Calculated properties

Co$_{8}$NiB$_{2}$Si$_{4}$ [I$\bar{4}$2m, tetragonal], neutral cobalt antisite on the boron site (Co$_\text{B}$), cell size N$_{atoms}$ = 30 | DFT-HSE06 | density of states N(E) averaged over approximately E$_{F}$ ± 0.4 eV: 0.140 states/eV per atom | spin polarization near the Fermi level: 32.20 % | net spin magnetic moment per cell: 19.92 Bohr magnetons | highest spin moment of any atom: 2.137 Bohr magnetons
Y$_{8}$CN$_{3}$ [R$\bar{3}$m, rhombohedral], neutral vacant carbon site (Va$_\text{C}$), cell size N$_{atoms}$ = 48 | optB88-vdW | density of states N(E) averaged over approximately E$_{F}$ ± 0.4 eV: 0.855 states/eV per atom
L12 Ni3Sn [Pm-3m], Ge substituting for Sn, 1 in 8 | rSCAN | density of states N(E) averaged over approximately E$_{F}$ ± 0.4 eV: 0.777 states/eV per atom
Au-Al compound AuAl [Pnma, orthorhombic] | HISS | density of states N(E) averaged over approximately E$_{F}$ ± 0.4 eV: 0.193 states/eV per atom
Hf$_{4}$SbAs$_{2}$P [P$\bar{6}$m2, hexagonal], substitutional bismuth on the antimony site (Bi$_\text{Sb}$), 1-in-4 replacement | optB88-vdW | density of states N(E) averaged over approximately E$_{F}$ ± 0.4 eV: 0.302 states/eV per atom
Ti-Nb-Mo compound TiNbMo$_{2}$ [F$\bar{4}$3m, cubic], neutral titanium antisite on the molybdenum site (Ti$_\text{Mo}$) (next to 4 Mo and 4 Ti), cell size N$_{atoms}$ = 32 | r2SCAN+SOC | density of states N(E) averaged over approximately E$_{F}$ ± 0.4 eV: 1.143 states/eV per atom
Ag-Al compound Ag$_{2}$Al [P$\bar{6}$2m, hexagonal], neutral vacant aluminum site (Va$_\text{Al}$) (site 2 of 2), cell size N$_{atoms}$ = 27 | HISS (remark: doubtful) | density of states N(E) averaged over approximately E$_{F}$ ± 0.4 eV: 0.174 states/eV per atom
CoPt3 [Pm-3m], Nb substituting for Co, 25% Nb | DFT-r2SCAN (remark: doubtful: the run may have ended in a false, metastable or unconverged electronic or spin state) | density of states N(E) averaged over approximately E$_{F}$ ± 0.4 eV: 0.934 states/eV per atom | spin polarization near the Fermi level: -38.99 % | net spin magnetic moment per cell: 9.579 Bohr magnetons | highest spin moment of any atom: 2.270 Bohr magnetons
ZrPtNi4 [F-43m] | DFT-r2SCAN | density of states N(E) averaged over approximately E$_{F}$ ± 0.4 eV: 1.004 states/eV per atom
Sc2Se [P-3m1] | HISS | density of states N(E) averaged over approximately E$_{F}$ ± 0.4 eV: 0.820 states/eV per atom
TaS$_{2}$ (tantalum sulfide) [R$\bar{3}$m, rhombohedral] | DFT (LDA) | density of states N(E) averaged over approximately E$_{F}$ ± 0.4 eV: 0.433 states/eV per atom
Mg-Rh-Pd-Ga compound Mg$_{3}$RhPd$_{2}$Ga$_{3}$ [P$\bar{6}$2m, hexagonal], neutral vacant magnesium site (Va$_\text{Mg}$), cell size N$_{atoms}$ = 27 | DFT-HSE06 (remark: doubtful: the cells may differ in a second way, such as a distortion that only some of them made, so their differences needn't come from the stated change) | density of states N(E) averaged over approximately E$_{F}$ ± 0.4 eV: 0.278 states/eV per atom